DFT results

| Crystal | Symmetry | System | Method | Result |
|---|---|---|---|---|
| Ag2GaTe3 | Imm2 | temperature: 300 | Boltzmann equation in r2SCAN+rVV10 | mode-averaged phonon linewidth normalized by frequency at 300 K in r2SCAN with van der Waals corrections 4.1 %; ratio of coherence conductivity κ$_c$ to total lattice thermal conductivity κ$_L$ at 300 K (BTE with the r2SCAN functional) 5.35 % |
| Fe$_2$La$_2$S$_5$ | No. 36 | - | hybrid DFT (HSE06) | calculated band gap E$_g$ 1.85 eV |